Calculated properties

Ti3C2O (space group C2/m), (010) surface, 9.1 Å film; LDA (remark: doubtful: it includes the strain energy of another functional's geometry); surface energy σ 2.9 J m⁻²
Sn2NiF6 (space group P-3), (10-10) surface, 20.3 Å film; HSE06; theoretical bandgap 4.4 eV
Ti₄CoSn (space group P4/mcc), (101) face, 4.0 Å film; r2SCAN; E_vac − EF 4.1 eV
AuCuIn₂Sn₄ (space group P2/m); MS-B86bl; theoretical bandgap 0.0 eV
Rh₄NiSi₂ (space group R-3m); PBEsol (remark: without LO-TO splitting); highest Γ-point phonon frequency 336 1/cm
Hf₆ZnSn₂, (10-10)-oriented slab, about 13 Å thick (on the ordered crystal's own axes), with In for the outermost Sn; HSE06; theoretical bandgap 0.0 eV
Ru₃GeSi₂ (space group P4/mmm), neutral ruthenium-site vacancy (14-fold site), 24-atom cell; PBEsol; D(E) averaged from about 0.4 eV below to about 0.4 eV above EF 0.279 states/eV per atom
CsVS₂O₈ (space group P-3), neutral oxygen-site vacancy (2-fold site), 36-atom cell; HISS (remark: doubtful); theoretical widest gap in the density of states around EF 4.131 eV
Tl₂MnCl₂Br₄ (space group I4/mmm), neutral chlorine on the manganese site, 36-atom cell, from the pure elements; PBEsol (remark: doubtful: the cell's symmetry or starting geometry may have kept it from a lower structure); E_form 5.7 eV
ordered Cs₀.₅Rb₀.₅LiMoO₄ (space group P3); TASK (remark: doubtful); me* 6.51 mₑ
HfVO4 (space group P21/c), (001) surface, 14.6 Å film; HSE06 (remark: doubtful: it includes the strain energy of another functional's geometry); surface energy σ 1.0 J m⁻²
Ba₂Mn₂As₂O (space group C2/m); r2SCAN; lattice parameter a 12.04 angstrom; cell parameter along the b axis 4.200 angstrom; lattice constant c 7.529 angstrom
AuIn2 (space group Fm-3m), Cr substituting for Au, 1 in 8; PBEsol; ΔE_sub 2.2 eV
Li₄BaBi₂ (space group R-3m), (10-11) face, 12.4 Å film; HSE06; surface energy σ 0.4 J m⁻²
scheelite ErCrO₄; HSE06 (remark: doubtful); theoretical bandgap 1.9 eV
Hf₂PSe (space group R3m), (11-20) face, 3.6 Å film; HSE06 (remark: doubtful); D(E) averaged from about 0.2 eV below to about 0.2 eV above EF 0.210 states/eV per atom
barium zirconate (BaZrO₃) (space group I4/mcm); HSE06; lattice parameter a 5.927 angstrom; lattice constant c 8.386 angstrom
PtNi₂, (010)-oriented slab, about 11 Å thick, with Pd for the outermost Ni; PBEsol+DMFT; largest persistent d-electron local moment in the paramagnet 0.420 μ_B; highest instantaneous on-site magnetic moment of the d electrons 1.062 μ_B; quasiparticle mass enhancement factor m*/mb 1.772
scheelite-type BaMoO4 (space group I41/a), (001) surface, 12.6 Å film; r2SCAN+rVV10; surface energy σ 0.6 J m⁻²
Nb₃S₄ (space group P6₃/m), copper-for-niobium substitution, 1 in 12; r2SCAN; D(E) averaged from about 0.4 eV below to about 0.4 eV above EF 0.363 states/eV per atom
BaPd₂Au₄ (space group I4/mmm), neutral gold-site vacancy, 28-atom cell; PBEsol+DMFT; largest persistent d-electron local moment in the paramagnet 0.017 μ_B; highest instantaneous on-site magnetic moment of the d electrons 0.605 μ_B
NaO₂Cl (space group C2/c), selenium-for-chlorine substitution, 1 in 6; HSE06; ΔE_sub -1.8 eV
PuAl₃ (space group R-3m), indium-for-aluminum substitution (site 1 of 2), 3.7% In; r2SCAN (remark: not the ground state); D(E) averaged from about 0.4 eV below to about 0.4 eV above EF 0.790 states/eV per atom; near-EF spin polarization 49.92 %; net magnetic moment of the simulation cell (spin only) 48.09 μ_B; largest atomic spin magnetic moment 4.831 μ_B
BaN6 (space group P21/m), (010) surface, 4.3 Å film; PBEsol; CBM depth below vacuum 2.3 eV